Formula & Symmetry & System & Theory & Remark & Result \\
\hline
a-InGaZnO$_{4}$ cooled at a rate of 270 × 10¹² K/s & - & Zn atom (bonded to 5 O; 3.85 Å from the defect) at an O vacancy (charge 0; the missing O was bonded to 2 In and 1 Zn; nearest metals Zn at 1.7 Å, In at 1.8 Å, In at 2.3 Å, Ga at 3.2 Å and Ga at 3.2 Å) & HSE06 on r2SCAN geometries & such values missed their lab check; a learned potential made the glass & ⁶⁷Zn NMR quadrupolar coupling parameter C_Q 34.5 MHz \\
nickel monoaluminide & No. 221 & crystal surface cut parallel to the (2 2 $\bar{1}$) plane, unreconstructed stepped surface with (110) terraces, edge termination ranked second in stability by PBEsol at midpoint chemical potentials, minimum coordination number 7 (on Ni), Al-deficient by 0.5 atoms per period vs. bulk and terraces & LDA on rescaled PBEsol geometries & not checked against measurements & surface energy per unit area (chemical potentials midway between the pure elements' limits) 2.44 J m⁻² \\
Cl at the (10-12)[1-210] symmetric tilt grain boundary in hcp Ru & - & substituting for Ru, 1.46 solute atoms per nm² & LAK + Landauer transport & the same calculation in r2SCAN missed its lab check on pure metals' clean boundaries; may not be converged & solute contribution to the specific grain boundary resistance 0.053 fΩ m²; RA product 0.603 fΩ m²; electron reflection coefficient R (mean) 51.3 %; G/A (Landauer) 0.8512 ×10¹⁵ S/m² \\
methylated amorphous SiO2 (a model of SiOCH), with 2.8 Si-CH3 and 1.4 OH per nm², carrying the product of O-H* + Ru(EtCp)2 → O-Ru(EtCp)* + EtCpH & - & reaction Ru(EtCp)* + H2 → RuH(EtCp)* + H* (with that H on an atom that held the fragment), 1.45 nm² slab cell, gas phase at 10 Pa & transition-state theory on HSE06-D3(BJ)//r2SCAN+rVV10 & not checked against measurements; one patch of a glass that a learned potential made; the precursor's own reaction is doubtful; the product can fall back, so it assumes a further step that takes 1 s; the slab may have a lower form & log10(r$_{net}$ / s⁻¹) per site at 150 °C, competing reactions neglected -14.9; log10(r$_{net}$ / s⁻¹) per site at 250 °C, competing reactions neglected -14.0; log10(r$_{net}$ / s⁻¹) per site at 350 °C, competing reactions neglected -13.4; log10(r$_{net}$ / s⁻¹) per site at 450 °C, competing reactions neglected -13.0 \\
amorphous mixed oxide of indium, gallium and zinc in the atomic proportions 1:3:6 & - & O atom (bonded to 1 Ga and 3 Zn; 3.69 Å from the defect) at an O vacancy holding one H (charge +1; as H on metal; the missing O was bonded to 1 Ga and 2 Zn; nearest metals Ga at 1.8 Å, Zn at 1.9 Å, Zn at 2.3 Å, Zn at 2.6 Å and Ga at 3.3 Å) & r2SCAN & such values missed their lab check; a learned potential made the glass; the sign means little, as η is near 1 & ¹⁷O quadrupole coupling C_Q (eQV_zz/h) 1.94 MHz; η (EFG) 0.93 \\
NbOI$_{2}$-structured NbOI$_{2}$ in the monolayer limit & - & at -2% strain along the metal-oxygen chain axis with the other axis held, relaxed from a polar start & LDA & not checked against measurements; it has no polar well & lattice constant along the metal-oxygen chain axis 3.757 Å; lattice constant along the halogen-bridged axis 7.402 Å; thickness measured from the bottom atomic plane to the top atomic plane 4.54 Å; metal dimerization (long minus short metal-metal distance across the halogen bridges) 1.242 Å; 2D stress along the metal-oxygen chain axis (positive if tensile) -5.45 N/m; 2D stress along the halogen-bridged axis (positive if tensile) -0.04 N/m \\
3C-silicon carbide & - & tantalum interstitial, charge state +3 & HSE06 & from a small supercell, whose images affect the defect strongly; rough, as a distortion around the defect is nearly unstable & on-site spring constant k$_{min}$ of tantalum in the most compliant direction 26.7 eV/Å²; intermediate principal value of the onsite force-constant tensor Φ$_{ii}$ of the tantalum atom 43.0 eV/Å²; Ta self-force constant along the stiffest principal axis 54.0 eV/Å² \\
amorphous Al$_{2}$O$_{3}$ with 7.2 OH per 100 Å² of surface & - & reaction butanal → butanal* (bound by its C and its O), 1.11 nm² periodic slab model & ωB97M-V//r2SCAN+rVV10 & not checked against measurements; one patch of a glass that a learned potential made; the product is barely a minimum; the slab has a lower form & E(adsorbed products) − E(separated reactants) -0.63 eV \\
amorphous mixed oxide of indium, gallium and zinc in the atomic proportions 1:4:1 & - & O atom (bonded to 3 Ga; 2.23 Å from the defect) at an O vacancy holding one H (charge -1; as H on metal; the missing O was bonded to 3 Ga; nearest metals Ga at 1.5 Å, Ga at 1.6 Å, Ga at 2.1 Å, Ga at 2.7 Å and Ga at 3.4 Å) & HSE06 on r2SCAN geometries & such values missed their lab check; a learned potential made the glass; metals trap two of the electrons, and in HSE06 such forms are almost never as stable as charge +1 & ¹⁷O quadrupole coupling C_Q (eQV_zz/h) 5.35 MHz \\
wurtzite AlN with C and O substituting for 4.17% and 4.17% of the anions, respectively & - & no applied stress or strain, modeled with an Al$_{48}$C$_{2}$N$_{44}$O$_{2}$ cell & PBEsol & not checked against measurements & lattice constant a 3.120 Å; c lattice parameter 4.988 Å \\
amorphous phase of HfO$_{2}$ & - & reaction Hf-O + H2O → Hf-OH + H-O of one molecule with one Hf-O bond, single representative site, r(Hf–O) = 2.2 Å, 6 O on the attacked Hf, 4 Hf on the leaving O, angles to the bond 99°/102°/105° & PBE0-D3(BJ) on r2SCAN+rVV10 geometries & a learned potential made the glass; the attacked bond doesn't fully break & calculated product-state energy gap of the cell at the Gamma point 6.09 eV \\
bare W(110) & - & methoxo(methyl)bis(methylcyclopentadienyl)hafnium adsorbed on a full inhibitor layer of aniline (bound by aniline → C6H6N* + ½ H2; 2.0 per nm²), less one molecule per cell,, 1.48 nm² cell, gas at 10 Pa & transition-state theory on r2SCAN+rVV10 & not checked against measurements; with estimated vibrations & log₁₀ of the equilibrium fractional surface coverage of the undissociated molecule at 250 °C, reactions excluded 0.0 \\